Simulation summary

a-SiO2 with an OH site density of 4.1 sites/nm², reaction O-H* + benzaldehyde → O-(benzaldehyde·H)*, 1.45 nm² cell, gas at 10 Pa by transition-state theory on ωB97M-V//r2SCAN+rVV10 (remark: r2SCAN+rVV10 missed its lab check on sticking probabilities; one patch of a glass that a learned potential made; the slab has a lower form) -> Arrhenius activation energy referenced to the adsorbed state at 250 °C 1.58 eV, log10[k(250 °C)/s⁻¹] for the adsorbed precursor state reacting -2.3, log10(k_−1/s⁻¹) for the reverse step at 250 °C 1.9, log10 of the forward rate per site in s⁻¹ at 250 °C, ignoring the reverse reaction -4.8